Q: What does MACE-MPA-0 (machine-learned potential) give for LiBaGaP2 in I-4m2?
A: The shear modulus (VRH average) is 22.64 GPa, the E_Hill is 58.19 GPa, the elastic constant C11 is 95.33 GPa, the elastic constant C12 is 20.97 GPa, the elastic constant C13 is 24.68 GPa and the elastic constant C33 is 75.96 GPa.

Q: What does PET-OMat-S (machine-learned potential) give for PtCu4 in R-3m, rhombohedral?
A: The shear modulus (VRH average) is 61.49 GPa, the E_Hill is 163.6 GPa, the elastic constant C11 is 270.8 GPa, the elastic constant C12 is 114.5 GPa, the elastic constant C13 is 105.3 GPa and the elastic constant C33 is 252.8 GPa.

Q: What does PET-OMat-S (machine-learned potential) give for Ti2SiGe in P-6m2, hexagonal?
A: The shear modulus (VRH average) is 36.92 GPa, the E_Hill is 98.52 GPa, the elastic constant C11 is 107.3 GPa, the elastic constant C12 is 77.55 GPa, the elastic constant C13 is 106.2 GPa and the elastic constant C33 is 182.7 GPa.

Task: estimate the PET-OMAD-S (machine-learned potential) result for TaNbB2 in Amm2, orthorhombic.
Answer: shear modulus (VRH average) 183.5 GPa, E_Hill 441.2 GPa, Hill-averaged Poisson ratio 0.203, longitudinal sound speed in the polycrystalline material 6.694 km/s, transverse elastic wave velocity in the polycrystal 4.088 km/s and Debye temperature Θ_D from the average sound velocity 601.2 K

Task: estimate the PET-OMat-S (machine-learned potential) result for Ni3Cu3Sn2 in Pm, monoclinic.
Answer: shear modulus (VRH average) 42.91 GPa, E_Hill 116.4 GPa and Hill-averaged Poisson ratio 0.357

Task: estimate the Stillinger-Weber (force field) result for Zn4TeSe3 in P-43m.
Answer: shear modulus (VRH average) 32.85 GPa, E_Hill 85.56 GPa, ω_max(Γ) of the simulation cell 323.5 1/cm, mixing energy relative to ZnTe and ZnSe in the F-43m structure 17.43 meV/atom, Hill-averaged Poisson ratio 0.302 and longitudinal sound speed in the polycrystalline material 4.657 km/s

Task: estimate the PET-OMat-S (machine-learned potential) result for FeNiB in Ima2, orthorhombic.
Answer: shear modulus (VRH average) 94.66 GPa, E_Hill 250.9 GPa, Hill-averaged Poisson ratio 0.326, longitudinal sound speed in the polycrystalline material 6.856 km/s, transverse elastic wave velocity in the polycrystal 3.488 km/s and Debye temperature Θ_D from the average sound velocity 561.2 K

Q: What does SevenNet-l3i5 (machine-learned potential) give for VTaO4 in I-4m2?
A: The shear modulus (VRH average) is 46.07 GPa, the E_Hill is 125.1 GPa, the elastic constant C11 is 307.7 GPa, the elastic constant C12 is 148.3 GPa, the elastic constant C13 is 96.88 GPa and the elastic constant C33 is 144.7 GPa.

Task: estimate the PET-OMAD-S (machine-learned potential) result for Ti2NbTaAl8 in Cm.
Answer: shear modulus (VRH average) 72.33 GPa, E_Hill 180.2 GPa, ω_max(Γ) of the simulation cell 394.9 1/cm and mixing energy relative to Ti3TaAl8 and Nb3TaAl8 in the Cm structure -2.469 meV/atom

Q: What does PBEsol give for monoclinic AlNbO4?
A: The shear modulus (VRH average) is 77.78 GPa, the E_Hill is 204.7 GPa, the Hill-averaged Poisson ratio is 0.316, the longitudinal sound speed in the polycrystalline material is 8.172 km/s, the transverse elastic wave velocity in the polycrystal is 4.238 km/s and the Debye temperature Θ_D from the average sound velocity is 621.2 K.

Task: estimate the MACE-MPA-0 (machine-learned potential) result for Li2MgHg in P4/mmm.
Answer: shear modulus (VRH average) 13.90 GPa, E_Hill 36.06 GPa, Hill-averaged Poisson ratio 0.297, longitudinal sound speed in the polycrystalline material 3.015 km/s, transverse elastic wave velocity in the polycrystal 1.620 km/s and Debye temperature Θ_D from the average sound velocity 202.8 K

Task: estimate the LDA result for InGaAl2Se6 in R3.
Answer: shear modulus (VRH average) 29.42 GPa, E_Hill 78.00 GPa, ω_max(Γ) of the simulation cell 304.8 1/cm, mixing energy relative to GaAlSe3 and InAlSe3 in the R32 structure 2.515 meV/atom, Hill-averaged Poisson ratio 0.326 and longitudinal sound speed in the polycrystalline material 4.541 km/s

Task: estimate the LDA result for SrCaTi2O6 in Fm-3m.
Answer: shear modulus (VRH average) 121.7 GPa and E_Hill 304.3 GPa

Task: estimate the SevenNet-0 (machine-learned potential) result for Pd.
Answer: shear modulus (VRH average) 44.51 GPa, E_Hill 122.5 GPa, elastic constant C11 192.3 GPa, elastic constant C12 150.1 GPa, elastic constant C44 72.93 GPa and Hill-averaged Poisson ratio 0.376
When it is measured, the shear modulus is 43 GPa (polycrystal, coarse-grained, fully dense), the Young's modulus is 121 GPa (isotropic mean value), the C11 is 222.13 GPa (single crystal, 293 K, ultrasonic), the C12 is 176 GPa (cubic, single crystal), the C44 is 71.6 GPa (single crystal, 298 K) and the Poisson's ratio is 0.393 (polycrystal, static optical interferometry).

Task: estimate the MACE-MPA-0 (machine-learned potential) result for Ti2GeO6 in C2, monoclinic.
Answer: shear modulus (VRH average) 17.06 GPa, E_Hill 39.61 GPa, ω_max(Γ) of the simulation cell 881.8 1/cm, Hill-averaged Poisson ratio 0.161, longitudinal sound speed in the polycrystalline material 3.967 km/s and transverse elastic wave velocity in the polycrystal 2.522 km/s

Q: What does SevenNet-l3i5 (machine-learned potential) give for LaNiAlSb in Pmn21?
A: The shear modulus (VRH average) is 27.21 GPa, the E_Hill is 71.70 GPa, the Hill-averaged Poisson ratio is 0.317, the longitudinal sound speed in the polycrystalline material is 3.985 km/s, the transverse elastic wave velocity in the polycrystal is 2.062 km/s and the Debye temperature Θ_D from the average sound velocity is 243.6 K.

Task: estimate the PET-MAD-S 1.6 (machine-learned potential) result for SrHfSbBi in R3m, rhombohedral.
Answer: shear modulus (VRH average) 31.95 GPa, E_Hill 79.43 GPa, elastic constant C11 92.56 GPa, elastic constant C12 22.85 GPa, elastic constant C13 37.41 GPa and elastic constant C33 83.29 GPa

Q: What does SevenNet-0 (machine-learned potential) give for Li4TaBiNb2O12 in R3?
A: The shear modulus (VRH average) is 56.47 GPa, the E_Hill is 141.4 GPa, the elastic constant C11 is 162.2 GPa, the elastic constant C12 is 52.79 GPa, the elastic constant C13 is 60.59 GPa and the elastic constant C33 is 185.7 GPa.

Task: estimate the PET-MAD-S 1.6+D3(BJ) (machine-learned potential) result for BiSbSTe2 in R3m, rhombohedral.
Answer: shear modulus (VRH average) 17.41 GPa, E_Hill 44.40 GPa, elastic constant C11 69.33 GPa, elastic constant C12 23.38 GPa, elastic constant C13 22.22 GPa and elastic constant C33 36.49 GPa

Q: What does PET-OMat-S (machine-learned potential) give for RuFe2 in Fmmm, orthorhombic?
A: The shear modulus (VRH average) is 71.04 GPa and the E_Hill is 186.9 GPa.

Task: estimate the MACE-MPA-0 (machine-learned potential) result for NbWCr2N2 in P4mm.
Answer: shear modulus (VRH average) 96.58 GPa, E_Hill 256.2 GPa, elastic constant C11 439.8 GPa, elastic constant C12 239.4 GPa, elastic constant C13 154.1 GPa and elastic constant C33 309.1 GPa

Task: estimate the MACE-MPA-0 (machine-learned potential) result for In2Ga2PAs2Sb in Pm, monoclinic.
Answer: shear modulus (VRH average) 24.49 GPa, E_Hill 63.71 GPa, ω_max(Γ) of the simulation cell 303.2 1/cm, mixing energy relative to Ga4PAs2Sb and In4PAs2Sb in the Pm structure 14.27 meV/atom, Hill-averaged Poisson ratio 0.301 and empirically estimated Vickers hardness 3.698 GPa

Task: estimate the MACE-MPA-0+D3(BJ) (machine-learned potential) result for Bi2InSbTe6 in Pm, monoclinic.
Answer: shear modulus (VRH average) 15.10 GPa, E_Hill 39.55 GPa and Hill-averaged Poisson ratio 0.310

Task: estimate the PBEsol result for Li2Ga2TeSe3 in Fmm2, orthorhombic.
Answer: shear modulus (VRH average) 15.23 GPa, E_Hill 40.44 GPa, ω_max(Γ) of the simulation cell 370.9 1/cm, mixing energy relative to LiGaSe2 and LiGaTe2 in the P-4m2 structure 6.936 meV/atom, Hill-averaged Poisson ratio 0.328 and longitudinal sound speed in the polycrystalline material 3.671 km/s